[r2SCAN+rVV10] Al0.7Si0.3O0.66N0.66 glass (remark: a learned potential made the glass; this method failed its lab check; its conductivities tend to be low): thermal conductivity (Allen-Feldman, 300 K) = 1.41 W/(m·K), thermal diffusivity at 300 K = 0.617 mm²/s